Computed values

r²SCAN molecular dynamics predicts that one impact of a neutral 25 eV Ar atom on initially adsorbate-free p(2×2) asymmetric-dimer Si(100) slab with F added at an areal density of 8.5 nm⁻² (θ = 0°, impact point 0.1 Å from the uppermost Si atom, impact parameter 0.78 Å to an F at +1.4 Å and 0.10 Å to an Si at 0 Å relative to the top, T_s = 0 K, depth positive below the highest host atom, negative above) (remark: one trajectory, not a mean) has a kinetic energy (KE) of the bombarding particle after 1.2 fs of 25.01 eV, a kinetic energy (KE) of the bombarding particle after 7.1 fs of 24.86 eV, a kinetic energy (KE) of the bombarding particle after 13 fs of 23.19 eV, a kinetic energy (KE) of the bombarding particle after 20.4 fs of 13.63 eV, a kinetic energy (KE) of the bombarding particle after 30.6 fs of 6.09 eV and a kinetic energy (KE) of the bombarding particle after 52.7 fs of 0.46 eV.
r²SCAN molecular dynamics predicts that one impact of a neutral 50 eV Ar atom on adsorbate-free Si₀.₅Ge₀.₅(100) with p(2×2) dimer buckling (normal impact, 0.1 Å off the highest Si site, straight-line path 0.10 Å from an Si 0.9 Å beneath the top and 1.97 Å from an Ge 3.1 Å beneath the top, slab temperature 0 K, depth zero at the host's top atom, positive beneath and negative above it) (remark: one trajectory, not a mean) has a kinetic energy (KE) of the bombarding particle after 31.1 fs of 1.78 eV, a kinetic energy (KE) of the bombarding particle after 55.5 fs of 1.06 eV, a kinetic energy (KE) of the bombarding particle after 109.6 fs of 1.31 eV, a kinetic energy (KE) of the bombarding particle after 160.9 fs of 0.87 eV, a kinetic energy (KE) of the bombarding particle after 228.9 fs of 0.91 eV and a kinetic energy (KE) of the bombarding particle after 288.9 fs of 0.98 eV.
r²SCAN molecular dynamics predicts that one impact of a neutral 50 eV Ar atom on amorphous SiO₂ with a free OH surface concentration of 1.4 × 10¹⁴ cm⁻² (tilted 75° from normal incidence, impact parameter 1.09 Å relative to O 0.7 Å under the top and 0.87 Å relative to Si 1.7 Å under the top, 0 K, depth referenced to the highest host atom (negative above)) (remark: the total energy wasn't well conserved; one trajectory, not a mean; a learned potential made the glass) has a kinetic energy (KE) of the bombarding particle after 0.8 fs of 50.01 eV, a kinetic energy (KE) of the bombarding particle after 5 fs of 50.00 eV, a kinetic energy (KE) of the bombarding particle after 9.2 fs of 50.02 eV, a kinetic energy (KE) of the bombarding particle after 13.4 fs of 50.03 eV, a kinetic energy (KE) of the bombarding particle after 17.6 fs of 50.04 eV and a kinetic energy (KE) of the bombarding particle after 21.7 fs of 50.04 eV.